First-principles data

Co3NiSi8 (space group Cmmm), +3% uniaxial strain along [100] by DFT (PBE) -> density of states within about 0.4 eV of the Fermi level 0.280 states/eV per atom, energy relative to the unstrained cell 7.260 meV/atom, uniaxial stress, positive in tension 6.119 GPa
MnGeO3 ilmenite, under 10 GPa pressure by DFT (PBEsol) (remark: doubtful) -> hole mass (harmonic mean over directions) 2.476 m_e